r²SCAN gives La3NiRh6Pt2 [R-3m] an electrons per atom (filled shells, Rh 4d) of 8.2, a band centre from the Fermi level (filled shells, Rh 4d) of -2.35 eV, an electrons per atom (filled shells, Pt 5d) of 8.9 and a band centre from the Fermi level (filled shells, Pt 5d) of -3.26 eV.

r²SCAN+U+rVV10 gives RbAgFe2Br8 [P-3] an electrons per atom (filled shells, Rb 4p) of 6.0, a band centre from the valence band top (filled shells, Rb 4p) of -9.94 eV, an electrons per atom (filled shells, Ag 4d) of 9.9, a band centre from the valence band top (filled shells, Ag 4d) of -2.12 eV, an electrons per atom (filled shells, Fe 3d) of 6.0 and a band centre from the valence band top (filled shells, Fe 3d) of -5.82 eV.

r²SCAN predicts that Ta5Al [Cmmm] has an electrons per atom (filled shells, Ta 5d) of 4.0, a band centre from the Fermi level (filled shells, Ta 5d) of -1.82 eV, an electrons per atom (filled shells, Al 3p) of 2.4 and a band centre from the Fermi level (filled shells, Al 3p) of -2.83 eV.

r²SCAN gives Mg2TaPd3Sb3 [Cc] an electrons per atom (filled shells, Ta 5d) of 3.9, a band centre from the valence band top (filled shells, Ta 5d) of -2.93 eV, an electrons per atom (filled shells, Pd 4d) of 9.3, a band centre from the valence band top (filled shells, Pd 4d) of -4.35 eV, an electrons per atom (filled shells, Sb 5s) of 1.6 and a band centre from the valence band top (filled shells, Sb 5s) of -10.20 eV.

r²SCAN predicts that Y2MgPt4Ga3 [P-4m2] has an electrons per atom (filled shells, Y 4d) of 1.9, a band centre from the Fermi level (filled shells, Y 4d) of -2.87 eV, an electrons per atom (filled shells, Pt 5d) of 9.0, a band centre from the Fermi level (filled shells, Pt 5d) of -3.77 eV, an electrons per atom (filled shells, Ga 4s) of 1.3 and a band centre from the Fermi level (filled shells, Ga 4s) of -7.16 eV.

r²SCAN predicts that CaNiGe2 [Immm] has an electrons per atom (filled shells, Ni 3d) of 8.9, a band centre from the Fermi level (filled shells, Ni 3d) of -2.09 eV, an electrons per atom (filled shells, Ge 4s) of 1.6, a band centre from the Fermi level (filled shells, Ge 4s) of -8.56 eV, an electrons per atom (filled shells, Ge 4p) of 3.1 and a band centre from the Fermi level (filled shells, Ge 4p) of -2.97 eV.

r²SCAN predicts that Hf3ZrMn2 [P4/mmm] has an electrons per atom (filled shells, Hf 5d) of 3.2, a band centre from the Fermi level (filled shells, Hf 5d) of -1.64 eV, an electrons per atom (filled shells, Zr 4d) of 3.2, a band centre from the Fermi level (filled shells, Zr 4d) of -1.43 eV, an electrons per atom (filled shells, Mn 3d) of 5.6 and a band centre from the Fermi level (filled shells, Mn 3d) of -2.51 eV.

r²SCAN+rVV10 gives Sr3P4 [Fdd2] an electrons per atom (filled shells, P 3p) of 4.2 and a band centre from the valence band top (filled shells, P 3p) of -2.36 eV.

r²SCAN gives CaMg2Rh [Cmcm] an electrons per atom (filled shells, Rh 4d) of 9.1 and a band centre from the Fermi level (filled shells, Rh 4d) of -1.95 eV.

r²SCAN+rVV10 predicts that Cu2SiTe4 [P-42m] has an electrons per atom (filled shells, Cu 3d) of 9.7, a band centre from the Fermi level (filled shells, Cu 3d) of -2.69 eV, an electrons per atom (filled shells, Si 3p) of 2.5, an electrons per atom (filled shells, Te 5s) of 1.8, a band centre from the Fermi level (filled shells, Te 5s) of -11.26 eV and an electrons per atom (filled shells, Te 5p) of 4.4.

r²SCAN+rVV10 gives epsilon-InSe an electrons per atom (filled shells, In 5s) of 1.1, a band centre from the valence band top (filled shells, In 5s) of -5.68 eV, an electrons per atom (filled shells, In 5p) of 1.7, an electrons per atom (filled shells, Se 4p) of 4.5 and a band centre from the valence band top (filled shells, Se 4p) of -2.85 eV.

r²SCAN predicts that Y3Cu2Ga4 [C2/m] has an electrons per atom (filled shells, Y 4d) of 2.1, a band centre from the Fermi level (filled shells, Y 4d) of -2.39 eV, an electrons per atom (filled shells, Cu 3d) of 9.7, a band centre from the Fermi level (filled shells, Cu 3d) of -3.33 eV, an electrons per atom (filled shells, Ga 4s) of 1.1 and a band centre from the Fermi level (filled shells, Ga 4s) of -6.75 eV.

r²SCAN gives Y6Rh2N [P21/c] an electrons per atom (filled shells, Y 4d) of 1.9, a band centre from the Fermi level (filled shells, Y 4d) of -1.91 eV, an electrons per atom (filled shells, Rh 4d) of 8.4, a band centre from the Fermi level (filled shells, Rh 4d) of -2.59 eV, an electrons per atom (filled shells, N 2p) of 4.2 and a band centre from the Fermi level (filled shells, N 2p) of -3.73 eV.

r²SCAN predicts that Ni9Ga2As [P4/mmm] has an electrons per atom (filled shells, Ni 3d) of 8.8, a band centre from the Fermi level (filled shells, Ni 3d) of -2.03 eV, an electrons per atom (filled shells, Ga 4s) of 1.3, a band centre from the Fermi level (filled shells, Ga 4s) of -7.48 eV, an electrons per atom (filled shells, Ga 4p) of 2.5 and a band centre from the Fermi level (filled shells, Ga 4p) of -4.41 eV.

r²SCAN gives Sr2PdSi2 [C2/m] an electrons per atom (filled shells, Pd 4d) of 9.5, a band centre from the Fermi level (filled shells, Pd 4d) of -3.21 eV, an electrons per atom (filled shells, Si 3p) of 3.5 and a band centre from the Fermi level (filled shells, Si 3p) of -2.17 eV.

r²SCAN predicts that La3Pd [Cmcm] has an electrons per atom (filled shells, La 5d) of 2.2, a band centre from the Fermi level (filled shells, La 5d) of -1.17 eV, an electrons per atom (filled shells, La 4f) of 0.1, a band centre from the Fermi level (filled shells, La 4f) of -1.23 eV, an electrons per atom (filled shells, Pd 4d) of 9.2 and a band centre from the Fermi level (filled shells, Pd 4d) of -3.45 eV.